Calculated properties

According to r2SCAN, TlSn(SO4)2 (space group R-3) has a formation energy per atom of -1.39 eV per atom. According to r2SCAN, Mg2Pd5GeSi2 (space group P4/mbm) has a formation energy per atom of -0.55 eV per atom. According to r²SCAN+U, trigonal NaCrVCl<sub>6</sub> (space group No. 163) has a formation energy per atom of -1.64 eV per atom. At the r²SCAN+U level, monoclinic CrO(PO<sub>4</sub>) (space group No. 9) shows a formation energy per atom of -2.08 eV per atom. At the r2SCAN level, tetragonal V<sub>3</sub>CoNi<sub>12</sub> (space group No. 123) shows a formation energy per atom of -0.12 eV per atom. At the r2SCAN level, Y2C2Se (space group C2/c) shows a formation energy per atom of -1.11 eV per atom. At the r2SCAN level, rhombohedral Ca<sub>2</sub>Y<sub>2</sub>Pd<sub>3</sub> (space group No. 166) shows a formation energy per atom of -0.70 eV per atom. At the r2SCAN level, Rb4BaSi3O9 (space group Ama2) shows a formation energy per atom of -2.73 eV per atom.